DFT results

With r²SCAN on rescaled PBEsol geometries, we obtain for a substrate-free layer, 1 nm thick, parallel to the (111) plane of Co (cobalt) [Fm-3m, No. 225] (5 atomic layers, 300 K, current along [10-1]) (remark: not checked against measurements; a lower magnetic state may have been missed) a conductance per unit width in the ballistic limit of 15.4 G₀/nm, a Sharvin conductance per unit area of 1.18 ×10¹⁵ S/m², a ballistic G/A as a fraction of the bulk value of 0.905, a CRTA conductivity divided by the bulk value at identical τ of 0.872 and a majority-spin fraction of the ballistic conductance of 50 %. Calculations on the reaction Zn(Me2amd)* + F* → Zn vacancy + ZnF(Me2amd)(g) (Me2amd = N,N'-dimethylacetamidinate) at a top Zn atom (originally bonded to 5 F) on (110) ZnF2 (1.65 nm² cell) with HSE06-D3(BJ)//r²SCAN+rVV10 (remark: not checked against measurements) yield an etch product desorption energy of 3.60 eV. Calculations on the reaction MoCl4* → MoCl3* + Cl* (further dissociation; following MoCl5 → MoCl4* + Cl*; the grafted Mo is bonded to three Cu of the surface) on clean (111) surface of Cu (0.88 nm² cell) with r²SCAN+rVV10 (remark: the saddle may be that of another motion) yield a net charge of the reacting Cu atom from Bader analysis of the transition state of 0.15 e, a net charge of the reacting Mo atom from Bader analysis of the transition state of 1.24 e and a net charge of the reacting Cl atom from Bader analysis of the transition state of -0.55 e. Calculations on monoclinic (P21/c) HfO2 with Sc on 6.25% of the cation sites, compensating vacancies on 1.56% of the O sites and uncompensated vacancies on 3.12% of the O sites (stress-free, one quasi-random Hf30Sc2O61 cell) with PBEsol (remark: not checked against measurements) yield a pseudocubic lattice parameter, shortest axis of 5.096 angstrom, a pseudocubic lattice parameter bpc, with apc ≤ bpc ≤ cpc of 5.166 angstrom and a longest pseudocubic lattice parameter of 5.254 angstrom. Calculations on the etch step (*O)3Si(CH3) + HF(g) + H2O(g) → (*O)3SiF + CH4(g) + H2O(g) (HF replacing CH3, with H2O as the proton's relay) on amorphous SiO2 with 4.1 Si-CH3 per nm² (at a site where one Si atom starts bonded to O at 1.62, O at 1.64, O at 1.67, C at 1.85 Å, 1.45 nm² cell) with r²SCAN+rVV10 (remark: may include the release of crowding strain; one patch of a glass that a learned potential made; one site of one small amorphous model) yield a difference in zero-point vibrational energy between the separated products and the separated reactants of 0.04 eV. Calculations on BaRu2P2 [I4/mmm, No. 139] (r2SCAN structure) with LAK + Boltzmann transport with a constant relaxation time (remark: the same calculation in r2SCAN missed its lab check on Hall coefficients for a constant mean free path) yield a weak-field ordinary Hall coefficient at 295 K with the magnetic field along the a axis of 3.95 ×10⁻¹⁰ m³/C, an ordinary weak-field Hall coefficient at 295 K with the field along the c axis (negative for electron-like carriers) of -5.95 ×10⁻¹⁰ m³/C and a low-field ordinary Hall constant at 295 K, averaged over field directions (positive if hole-like) of 0.650 ×10⁻¹⁰ m³/C. With r²SCAN ΔSCF on r²SCAN+rVV10 geometries, we obtain for an S atom (in O2S; bonded to 2 O, and to Si of the surface) of reacted SO2 (inserted into a surface Si-Si bond) on Cl-terminated Si(100)-(2×1) (one Cl per dimer atom) (coverage 0.85 per nm²) (remark: its lab check passed, but had no case like this; other products may be lower; less sure, as electrons probably drifted into a level that the hole pulls down) a BE(S 2p3/2) relative to E_vac of the surface prior to adsorption (single-line experimental calibration) of 170.93 eV. With r²SCAN, we obtain for a Ga atom (bonded to 6 O; to 5 O without the defect; 3.42 Å from the defect) at interstitial H (charge -1; as a hydroxyl; nearest metals Ga at 2.3 Å, In at 2.4 Å, Ga at 2.4 Å, Ga at 2.6 Å and In at 3.0 Å) in amorphous-phase InGaZnO4 (remark: not checked against measurements; a learned potential made the glass; metals trap two of the electrons, and in HSE06 such forms are almost never as stable as charge +1; includes a lasting rearrangement of the glass; without the cell's charged background, about 0.2 eV higher per unit of positive charge; with the core hole its sign may differ) a Ga 1s XPS binding energy shift (initial-state approximation) referenced to the mean of all Ga sites in the defect-free film of 0.09 eV and an initial-state Ga 1s core-level binding energy shift relative to the same atom in the defect-free structure of -0.23 eV. Calculations on Cu at the Σ7 (0001) twist grain boundary in hcp Ru (substituting for Ru, 0.75 solute atoms per nm²) with PBEsol + Landauer transport (remark: the same calculation in r2SCAN missed its lab check on pure metals' clean boundaries; may not be converged) yield an increase in resistance-area product over the clean boundary of 0.007 fΩ m², a resistance–area product (RA) of 0.632 fΩ m², an average electron reflection coefficient of 51.4 % and a Landauer conductance per unit area of 0.8139 ×10¹⁵ S/m². With ωB97M(2)//PBE0-D3(BJ), we obtain for the gas-phase reaction Sn(allyl)2 → Sn(allyl) + allyl (remark: not checked against measurements) a BDE at 298 K of 187.0 kJ mol⁻¹. With r²SCAN, we obtain for the Os-rich antiphase boundary on (1 1 1) with displacement vector 1/2[1 -1 1] in CsCl-type OsAl (remark: not checked against measurements) an antiphase boundary energy at the chemical potential of elemental Al of 1.715 J m⁻². With harmonic transition-state theory on r²SCAN+rVV10//rev-vdW-DF2, we obtain for the elementary step AlF2* + * → AlF* + F* on Al3Ta(110) with Al termination (remark: the same calculation in rev-vdW-DF2 missed its lab check on barriers) a log10 of the forward rate coefficient in s⁻¹ at 200 °C of 4.6, a log10 of the forward rate coefficient in s⁻¹ at 300 °C of 6.3, a log10 of the forward rate coefficient in s⁻¹ at 400 °C of 7.5 and a log10 of the reverse rate constant in s⁻¹ at 300 °C, per site at unit coverages of 13.1. Calculations on one Na atom on free-standing graphene with a single C vacancy, at 2% biaxial tension with RPBE on r²SCAN+rVV10 geometries (remark: the same calculation in r2SCAN+rVV10 missed its lab check; the saddle is unconfirmed) yield an energy at the penetration transition state, referenced to the free atom of 3.28 eV. Calculations on the reaction C2H2(g) → C2H2* (addition to dangling bonds; one C atom bonds to each site) at the two atoms of one dimer (bare Ge and bare Ge) on adsorbate-free Si(001)-(2×1) (2.36 nm² cell) with HSE06-D3(BJ)//r²SCAN+rVV10 (remark: not checked against measurements) yield an adsorption energy before reaction, E(adsorbed) − E(separated) of -0.66 eV and a reaction energy from separated reactants to product of -2.05 eV. With r²SCAN, we obtain for the 13 O atoms (those within 4 Å of the defect) at an O vacancy holding one H (charge +1; as H on metal; the missing O was bonded to 4 Ga; nearest metals Ga at 1.8 Å, Ga at 2.1 Å, Ga at 2.2 Å, Ga at 2.3 Å and Ga at 3.4 Å) in amorphous Ga2O3 (remark: not checked against measurements; a learned potential made the glass; without the cell's charged background, about 0.2 eV higher per unit of positive charge) a mean initial-state ΔEB(O 1s) relative to the same atoms with no defect of 0.23 eV. Calculations on a C atom (bonded to 2 H, C and S) of intact adsorbed EtSH on anatase TiO2(001) hydroxylated to 4.7 terminal OH groups/nm² (coverage 0.78 per nm²) with r²SCAN on r²SCAN+rVV10 geometries (remark: the real surface's full reconstruction is left out) yield a Bader charge on C in the ground state of -0.07 e, a net Bader charge of the core-ionized carbon atom, core-hole charge included of -1.07 e and a Bader electrons gained by the adsorbate upon core-hole creation (overestimates the charge transfer) of 0.15. With rev-vdW-DF2//r²SCAN+rVV10, we obtain for the reaction OH* + CF3COOH → O2CCF3* + H2O (surface group's replacement) on hydroxylated MgO(111), with 13.1 bridging OH per nm² (0.91 nm² cell) (remark: not checked against measurements; a barrierless path may exist; a higher saddle may lie on the way; a lower path may exist; the saddle covers only a later part of the step; the saddle may be that of another motion) an energy barrier measured from the start of the path of 0.85 eV, a transition-state energy relative to the separated reactants of -0.33 eV and a reverse barrier from an intermediate of 0.88 eV. Calculations on InGaZnO4 (R3m) containing 1.4×10²¹ cm⁻³ of W_Zn defects (11.1% of Zn sites) (crystal with Ga and Zn in separate layers, periodic array of neutral dopants, at the undoped r2SCAN lattice, site symmetry m, no spin-orbit coupling) with LAK on r²SCAN geometries (remark: the same calculation in HSE06 missed its lab check) yield a BM shift (undoped host, RBA, same electron density n) of 1.854 eV, an optical effective mass of the undoped host in the rigid-band approximation at the same electron concentration of 0.627 m_e and a bare plasma energy for the same number of electrons in the rigid bands of the undoped host of 2.45 eV. Calculations on layer-ordered wurtzite GaN with Sc on 50% of cation sites, filling one basal plane after the next adjacent one (stress-free, Ga24Sc24N48 cell, single domain) with LDA (remark: the same calculation in r2SCAN+rVV10 missed its lab check) yield a d33 piezoelectric coefficient of 9.6 pm/V, a d31 piezoelectric coefficient of -4.1 pm/V, a d15 piezoelectric coefficient of -5.8 pm/V and a d33,f (clamped film, along c) of 5.35 pm/V. With r²SCAN, we obtain for the B–O complex (B_Ga–O_As) in GaAs (gallium arsenide) (charge -1, atom: B with 1 O at 1.31 Å and 2 As at 2.13 Å, part of the defect) a ground-state Bader charge of B of 1.20 e. Calculations on the solution-phase equilibrium NO3⁻ + [Pd(H2O)4]²⁺ ⇌ [Pd(NO3)(H2O)3]⁺ + H2O (solvent: water) (ligand, in any protonation state: nitrate) with LC-ωPBE-D3(BJ)/SMD//B3LYP-D4 with no outer waters (remark: the same calculation in ωB97M-V/SMD missed its lab check; the method's mean absolute error on like measurements is 8.8 log units) yield a log10 of the association constant at 25 °C of 4.5. With r²SCAN on r²SCAN+rVV10 geometries, we obtain for a free-standing (101) slab of polar orthorhombic (Pca21) HfO2 with 8 cation layers (polar axis c, 1×2 cell, with 1 × (F⁻ added on the positive face and O replaced by F on the negative face) per 73 Å² cell) (remark: not checked against measurements) a parent-crystal ΔE vs. bulk monoclinic (P21/c) of 61.7 meV per cation and a vacuum level step across the film (positive-polarization side minus negative-polarization side) of -1.48 eV. With r²SCAN+rVV10//rev-vdW-DF2, we obtain for SiF2 adsorbate on the silicon-terminated (111) face of TiSi2 in the C54 structure (remark: the same calculation in rev-vdW-DF2 missed its lab check) an energy of adsorption (negative = exothermic) of -2.00 eV and an energy of formation from HF(g), SiH4(g) and H2(g) of -2.86 eV. Calculations on a free-standing (011) film of 8 cation layers cut from polar orthorhombic (Pca21) ZrO2 (polar axis c, with 4 H2O taken up on each face and 1 × (H⁺ taken off on the positive face and H⁺ added on the negative face) per 38 Å² cell) with r²SCAN+rVV10 (remark: not checked against measurements) yield a bond length averaged over cation layer 7 counting inward from the face toward which the polarization points of 2.148 angstrom and a bond length averaged over cation layer 8 counting inward from the face toward which the polarization points of 2.134 angstrom.